DFT results

When Sc5SiTe5 (C2/m) is calculated with HSE (remark: doubtful: it includes the strain energy of another functional's geometry), the formation energy is -1.3 eV per atom.
We ran MVS on In₃P₂As (Cc, monoclinic) and found that its mean electron effective mass is 0.11 electron masses.
When As substituting for Ir in IrAl3 (P63/mmc) (5.56% As) is calculated with GGA-PBEsol, the density of states within about 0.4 eV of the Fermi level is 0.229 states/eV per atom.
When neutral Zr_{Pt} (next to 6 Te) in ZrPt₂S₂Te₄ (P3m1, trigonal) (36-atom cell, from the pure elements) is calculated with PET-OMat-S (machine-learned potential) (remark: doubtful: it includes the strain energy of another functional's geometry), the formation energy is -0.5 eV.
When neutral Snᵢ in CaIrSn₃ (I4mm, tetragonal) (25-atom cell) is calculated with r²SCAN+SOC, the density of states within about 0.4 eV of the Fermi level is 0.344 states/eV per atom.
We ran r²SCAN on CrCoNi₂ (P4/mmm, tetragonal) (remark: doubtful) and found that its elastic constant C44 is 150.5 GPa, its Poisson's ratio (Hill average) is 0.279, its longitudinal speed of sound in a polycrystal is 6.240 km/s, its transverse speed of sound in a polycrystal is 3.455 km/s and its elastic Debye temperature is 516.7 K.
We ran r²SCAN on HfVSn2O8 (Immm) (remark: doubtful) and found that its hole mass (harmonic mean over directions) is 4.111 m_e.
When the (010) surface of La5YAs6 (C2/m) (19.3 Å film) is calculated with r²SCAN, the calculated band gap is 0.0 eV.
We ran vdW-DF-C09 on La₂Ir₄GeAs₃ (P4̄m2, tetragonal) and found that its density of states within about 0.4 eV of the Fermi level is 0.552 states/eV per atom.
When a (101̄0) slab of La₆GaSb₂ (P6̄2m, hexagonal) (7.4 Å film) is calculated with r²SCAN, the mean distance to the nearest neighbour is 3.151 Å, the distance between the film's outermost nuclei is 5.991 Å and the shortest distance between two atoms is 3.077 Å.
When Al_{Ge} (next to 1 Ge, 1 Si and 2 Sn) in Sn₃Ge₃Si₄ (Cm, monoclinic) (1 in 9) is calculated with GGA-PBEsol, the density of states within about 0.4 eV of the Fermi level is 0.113 states/eV per atom.
We ran optPBE-vdW on Zr_{Ta} (site 1 of 2) in TiTa₂NbC₄ (P4mm, tetragonal) (1 in 8) and found that its density of states within about 0.4 eV of the Fermi level is 0.324 states/eV per atom.